compound & space group & case & theory & remark & result \\
\hline
cubic C & Fd-3m & Al-vacancy complex, total magnetic moment 1 μB for q = 0 and 2 μB for q = -1 & HISS & such values missed their lab check & FWHM at 0 K of the luminescence from electron capture by a centre of charge 0 0.07 eV; PL band width W(0 K) for hole capture by the -1 state 0.18 eV \\
monoclinic Al$_{7}$ScN$_{8}$ & Cm & Pt dopant on a Sc site, ordered alloy, elemental reference states for all atomic chemical potentials & r²SCAN with HSE06 band edges & not checked against measurements & defect formation energy E^f for a mid-gap Fermi level 7.61 eV; ground-state defect charge for E$_{F}$ − E$_{V}$ = E$_{g}$/2 0.00 e \\
baddeleyite-type HfO$_{2}$ & - & Ca dopant on a Hf site paired with an O vacancy, O site with Hf coordination number 3 and average bond distance 2.08 Å, supercell moment 0 μB for charge +2, 1 μB for charge +1, metastable atomic arrangement for charge +1 & DFT-r2SCAN & one charge is never the lowest (negative U); such energies were too low in their lab check & photon energy of vertical emission on electron capture at charge +2, if radiative 0.59 eV \\
TiAl3 & I4/mmm & Sc migration by the vacancy mechanism, on Al's site, paired with a vacancy of Al, rich limits set by the pure elements or spontaneous vacancies, ignoring other compounds & optB86b-vdW on r²SCAN geometries & the same calculation in r2SCAN missed its lab check; an upper bound; diffusion in real samples may be far faster & E$_{a}$ for diffusion, equilibrium c$_{v}$, Ti-rich 2.81 eV; E$_{a}$ for diffusion, equilibrium c$_{v}$, Al-rich 3.34 eV \\
Ti substituting for Sc at the coincidence interface of Al3Sc(111) with Ta-terminated WC-type TaN(0001) & - & one solute atom per 0.87 nm², matched at 1:4 surface cells, rotated by 0°, TaN strained by -1.6% and -1.6% & DFT-r2SCAN & not checked against measurements; an idealized interface, with no sites tried inside the TaN & solute segregation energy to the energetically preferred site from a substitutional site in bulk Al$_{3}$Sc (negative if bound) -0.36 eV \\
a-SiO$_{2}$ (1.4 free OH nm⁻²) & - & etch step (*O)SiF3 + HF(g) + NH3(g) → *OH + NH3(g) + SiF4(g) (HF breaking the last Si-O back bond, with NH3 as the proton's relay; once the site has reacted with 2 HF), reaction site: Si, initial bonds to F: 1.56, 1.57 and 1.58 Å, to O: 1.59 Å, bond broken: 1.59 Å, cell area: 1.45 nm² & RPBE//r²SCAN+rVV10 & not checked against measurements; one patch of a glass that a learned potential made; one site of one small amorphous model; the product is barely a minimum; the surface is metastable, as it has a lower form & E(adsorbed products) − E(separated reactants) -0.44 eV; desorption energy E$_{des}$ of both gas-phase products 0.10 eV \\
Re & P63/mmc & Mn migration by the vacancy mechanism, on Re's site, paired with a vacancy of Re & optB86b-vdW on r²SCAN geometries & - & magnetic moment of Mn in the lowest-energy state 1.76 μB \\
a-In-Ga-O (cation ratio In:Ga = 2:1) & - & In atom (bonded to 6 O at 2.07 to 2.30 Å), non-defective cell, melt-quench realization 6 & r²SCAN with semicore states & such values missed their lab check, which had only other elements; a learned potential made the glass & ¹¹⁵In quadrupole coupling C_Q (eQV_zz/h) -253 MHz \\
tetragonal (P42/nmc) ZrO2 with Mg on 3.12% of the cation sites and W on 3.12% of the cation sites & - & stress-free, one quasi-random Zr30MgWO64 cell & DFT (LDA) & the same calculation in r2SCAN+rVV10 missed its lab check & total energy relative to the ferroelectric orthorhombic phase (Pca21) 5.9 meV per formula unit \\
GaAs(110) surface without adsorbates & - & reaction Si2H6(g) → SiH3* + SiH3* (dissociative adsorption; SiH3 goes to the Ga atom and SiH3 to the As atom) at two top atoms that face each other across a trough (bare Ga and bare As), periodic surface cell, 1.35 nm² & ωB97M-V//r²SCAN+rVV10 & not checked against measurements & adsorption energy before reaction, E(adsorbed) − E(separated) -0.68 eV; E$_{rxn}$ (product vs. separated reactants) -0.45 eV \\
cubic ScAl$_{2}$ & Fd-3m & unsupported nanowire of diameter 1.19 nm with its axis along [110], made, 33-atom Al$_{22}$Sc$_{11}$ repeat unit, axial transport at 300 K & PBEsol on rescaled r²SCAN geometries & not checked against measurements & ballistic Landauer conductance 4.84 G₀; area-normalized ballistic conductance 0.340 ×10¹⁵ S/m²; (G$_{bal}$/A)/(G$_{bal}$/A)_bulk 0.624; conductivity relative to bulk at the same constant relaxation time 0.289; majority-spin ballistic conductance fraction G$_{maj}$/(G$_{maj}$ + G$_{min}$) 60 % \\
a-In-Zn-O (cation ratio In:Zn = 5:1) & - & Zn atom (bonded to 4 O; 2.71 Å from the defect) at an O vacancy (charge 0; the missing O was bonded to 2 In and 1 Zn; nearest metals Zn at 1.7 Å, In at 2.1 Å, In at 2.5 Å, Zn at 2.7 Å and In at 3.0 Å) & LAK on r²SCAN geometries & such values missed their lab check; a learned potential made the glass; it may ionize in a larger cell; the sign means little, as η is near 1 & ⁶⁷Zn NQCC (C_Q) -19.9 MHz \\